Simulation summary

Crystal & Symmetry & Functional & Remark & Calculated minimum direct energy gap [eV] \\
\hline
NbScMg$_2$O$_6$ & Fm-3m, cubic & DD-PBE0 & - & 2.625 \\
Al$_2$In$_3$Sb$_2$As$_3$ & Imm2, orthorhombic & SCAN & doubtful: the gap is so narrow that the bands may be crossed or inverted & 0.111 \\